With LAK on r2SCAN geometries, we obtain for an O atom (bonded to 3 Ga; 2.68 Å from the defect) at an O vacancy holding two H (charge 0; as two H on metals; the missing O was bonded to 1 Ga and 3 Zn; nearest metals Zn at 2.0 Å, Ga at 2.2 Å, Zn at 2.3 Å, Zn at 2.3 Å and Ga at 3.3 Å) in Ga-Zn-O in the amorphous phase (Ga:Zn at. ratio 1:2) (remark: such values missed their lab check; a learned potential made the glass) an electric quadrupole coupling constant C_Q of the O-17 nucleus of 5.29 MHz.
With HSE06 on r2SCAN geometries, we obtain for an O atom (bonded to 3 In; 2.79 Å from the defect) at interstitial H (charge +1; as a hydroxyl; nearest metals In at 2.7 Å, In at 2.7 Å, In at 2.7 Å, In at 3.2 Å and In at 3.8 Å) in glassy In₂O₃ (remark: such values missed their lab check; a learned potential made the glass; the structure isn't a minimum in HSE06) an electric quadrupole coupling constant C_Q of the O-17 nucleus of 5.51 MHz.